B2GP-PLYP-D3(BJ)//ωB97X-D3(BJ) predicts that the gas-phase dissociative ionization e⁻ + GeCl(OEt) → GeCl + OEt⁺ (rearranged) + 2 e⁻ (remark: not checked against measurements) has a thermodynamic energy threshold E_thr at 0 K of 10.28 eV.
r2SCAN-D4//ωB97X-D3(BJ) gives P⁺ production in the gas phase through e⁻ + PBr → P⁺ + Br + 2e⁻ (remark: not checked against measurements) a thermodynamic energy threshold E_thr at 0 K of 13.56 eV.
PBE0-D3(BJ)//ωB97X-D3(BJ) predicts that ion-pair production in the gas phase (e + SiClBr₂I → SiClBr₂⁺ + I⁻ + e) (remark: not checked against measurements) has a thermodynamic energy threshold E_thr at 0 K of 7.76 eV.
CCSD(T)//ωB97X-D3(BJ) predicts that the gas-phase dissociative ionization e⁻ + BI2 → BI + I⁺ + 2 e⁻ (remark: not checked against measurements) has a thermodynamic energy threshold E_thr at 0 K of 12.23 eV.
r2SCAN-D4//ωB97X-D3(BJ) gives the gas-phase dissociative electron attachment e⁻ + SnMeBr2 → SnMeBr + Br⁻ (remark: not checked against measurements) a thermodynamic energy threshold E_thr at 0 K of -1.10 eV.
ωB97M-V//ωB97X-D3(BJ) gives the gas-phase dissociative electron attachment e⁻ + nPrOH → C2H5 + CH2OH⁻ (parent molecule: 1-propanol) (remark: not checked against measurements) a thermodynamic energy threshold E_thr at 0 K of 3.83 eV.
ωB97M-V//ωB97X-D3(BJ) gives the gas-phase dissociative electron attachment e⁻ + GeCl(OMe) → Ge(OMe) + Cl⁻ (remark: not checked against measurements) a thermodynamic energy threshold E_thr at 0 K of 0.73 eV.
r2SCAN-D4//ωB97X-D3(BJ) gives the gas-phase dissociative electron attachment e⁻ + Rh(Me-amd)(cod) → Rh(Me-amd)⁻ + cod (Me-amd: N,N'-dimethylacetamidinato, cod: 1,5-cyclooctadiene) (remark: not checked against measurements; a ground state's spin is unsure) a thermodynamic energy threshold E_thr at 0 K of 3.64 eV.